{"compound": "exchange reaction WOCl₄(g) + AlH₃(g) → WH(O)Cl₃(g) + AlH₂Cl(g)", "method": "ωB97X-D3(BJ)", "molar reaction entropy ΔrS at T = 298 K and p = 1 bar [J/(mol K)]": 32.0, "change in zero-point energy on reaction [kJ mol⁻¹]": 7.1}
{"compound": "formation of Pt(SiH₂Cl)(CH₃)₂Cl from Pt(CH₃)₂ and SiH₂Cl₂ by gas-phase oxidative addition", "method": "ωB97X-D3(BJ)", "molar reaction entropy ΔrS at T = 298 K and p = 1 bar [J/(mol K)]": -158.3, "change in zero-point energy on reaction [kJ mol⁻¹]": 6.8}
{"compound": "RuF₅ + Si₂H₆ → Ru(SiH₃)F₄ + SiH₃F (silylation, gas phase)", "method": "ωB97X-D3(BJ)", "remark": "spin-contaminated; a species has a lower, rearranged form; a species is a high-lying doublet, not what would really form", "molar reaction entropy ΔrS at T = 298 K and p = 1 bar [J/(mol K)]": 17.7, "change in zero-point energy on reaction [kJ mol⁻¹]": 2.7}
{"compound": "gas-phase abstraction from InF₃ by SiCl₃ to form InF₂ and SiCl₃F", "method": "ωB97X-D3(BJ)", "molar reaction entropy ΔrS at T = 298 K and p = 1 bar [J/(mol K)]": -6.3, "change in zero-point energy on reaction [kJ mol⁻¹]": 3.4}
{"compound": "oxo-transfer reaction RhCl(PF₃) + N₂O → RhOCl(PF₃) + N₂ in the gas phase", "method": "ωB97X-D3(BJ)", "molar reaction entropy ΔrS at T = 298 K and p = 1 bar [J/(mol K)]": 7.3, "change in zero-point energy on reaction [kJ mol⁻¹]": -7.5}
{"compound": "the gas-phase insertion AlH(CH3)2 + SiCl2 → Al(SiHCl2)(CH3)2", "method": "ωB97X-D3(BJ)", "molar reaction entropy ΔrS at T = 298 K and p = 1 bar [J/(mol K)]": -148.4, "change in zero-point energy on reaction [kJ mol⁻¹]": 10.3}
{"compound": "gas-phase reaction H2O + SiF(OSiH3)3 → HF + Si(OH)(OSiH3)3", "system": "second reactant: a molecular model of a fluoride; surface modeled: silica", "method": "ωB97X-D3(BJ)", "molar reaction entropy ΔrS at T = 298 K and p = 1 bar [J/(mol K)]": 8.9, "change in zero-point energy on reaction [kJ mol⁻¹]": -2.5}
{"compound": "gas-phase reaction SiCl3(CH2CH2CH3) + Si(OSiH3)3 → SiCl2(CH2CH2CH3) + SiCl(OSiH3)3", "system": "second reactant: a molecular model of an E′ centre, which is a threefold Si with an unpaired electron; surface modeled: silica", "method": "ωB97X-D3(BJ)", "molar reaction entropy ΔrS at T = 298 K and p = 1 bar [J/(mol K)]": 5.5, "change in zero-point energy on reaction [kJ mol⁻¹]": 1.5}
{"compound": "gas-phase reaction Ru(EtCp)2 + Si(NH2)4 → Ru(NHSi(NH2)3)(EtCp) + EtCpH", "system": "second reactant: a molecular model of an amino group; surface modeled: silicon nitride; EtCpH: 1-ethylcyclopentadiene", "method": "ωB97X-D3(BJ)", "remark": "the new group bends back onto the metal, which a surface may not allow", "molar reaction entropy ΔrS at T = 298 K and p = 1 bar [J/(mol K)]": 39.5, "change in zero-point energy on reaction [kJ mol⁻¹]": -3.1}
{"compound": "the gas-phase silylation Ru(EtCp)2 + SiH4 → Ru(EtCp)(SiH3) + EtCpH", "system": "EtCpH: 1-ethylcyclopentadiene", "method": "ωB97X-D3(BJ)", "molar reaction entropy ΔrS at T = 298 K and p = 1 bar [J/(mol K)]": 68.2, "change in zero-point energy on reaction [kJ mol⁻¹]": -1.1}
{"compound": "gas-phase protolysis IrCp(CO)2 + HI → IrI(CO)2 + CpH", "method": "ωB97X-D3(BJ)", "molar reaction entropy ΔrS at T = 298 K and p = 1 bar [J/(mol K)]": 41.4, "change in zero-point energy on reaction [kJ mol⁻¹]": 8.7}
{"compound": "formation of Rh(C₂H₅)ClI(CO)₂ from RhCl(CO)₂ and CH₃CH₂I by gas-phase oxidative addition", "method": "ωB97X-D3(BJ)", "molar reaction entropy ΔrS at T = 298 K and p = 1 bar [J/(mol K)]": -172.1, "change in zero-point energy on reaction [kJ mol⁻¹]": 3.5}